First-principles data

## Al6TeO12 [R-3]
DFT (PBEsol) results
remark: doubtful
mean Te-site bond distance (CN = 6): 1.920 Å

## Li2ScTaTe4 [P2/m]
DFT (PBE) results
mean Te-site bond distance (CN = 6): 2.902 Å